Simulation summary

According to PBE, MnCuZnAl (space group P4mm) (at 12 GPa) has a change in volume of -8.175 %.
At the PBEsol level, WZ AlAs (biaxially strained by +3.6% in the (10-10) plane, cell otherwise fixed) shows a mean distance to the nearest neighbour of 2.496 Å, a shortest distance from Al to its first shell of neighbours of 2.496 Å and a longest distance from Al to its first shell of neighbours of 2.544 Å.
At the PBE level, Pt2In3Ga (space group P-4m2) (+1% strain applied along the [100] axis) shows a volume of 21.5 Å³ per atom.
According to PBE+D3(BJ), Ag5F3I2 (space group Immm) (at a pressure of 4.5 GPa) has a lattice constant a of 3.932 Å, a lattice constant b of 5.266 Å, a lattice constant c of 17.38 Å, a density of 7.843 g/cm³, a mean distance to the nearest neighbour of 2.475 Å and a shortest distance from F to its first shell of neighbours of 2.333 Å.
According to rev-vdW-DF2, BaSrZr2O6 (space group Fm-3m) (-0.8% biaxial strain in the (001) plane) has a computed smallest direct gap of 3.373 eV.
At the GLLB-SC level, half-Heusler TiPtGe (space group F-43m) (biaxially strained by +1.6% in the (001) plane, cell otherwise fixed) shows a hole mass (harmonic mean over directions) of 0.593 m_e.
According to PET-OMAD-S (machine-learned potential), TaSiC2 (space group R3m) (remark: without LO-TO splitting) has a highest zone-center phonon of 753 cm⁻¹.
According to r²SCAN, Sr2NiTeO6 (space group I4/m) (uniaxially strained by +1% along [001], zero transverse strain) (remark: not the ground state) has a mean distance to the nearest neighbour of 2.075 Å, a shortest distance from Sr to its first shell of neighbours of 2.599 Å and a longest distance from Sr to its first shell of neighbours of 2.776 Å.
According to PBEsol, Al2PAs (space group P3m1) (-0.75% (0001) biaxial strain) has a static dielectric constant of 10.9.
According to PBE, TlAlBi2 (space group P4/mmm) has a formation energy of 0.19 eV per atom.
According to r²SCAN+D3(BJ), sulvanite-type Cu3TaSe4 (space group P-43m) (+1.6% strain applied along the [111] axis) (remark: without LO-TO splitting) has a highest zone-center phonon of 281 cm⁻¹.
At the PBEsol level, H2CdGeO4 (space group Pm) (-3% (001) biaxial strain) shows a volume of 8.6 Å³ per atom.